First-principles data

Task: estimate the r2SCAN+rVV10 result for Sc5Se8 [C2/m, monoclinic].
Answer: mean Bader charge (Sc) 1.78 e and mean Bader charge (Se) -1.11 e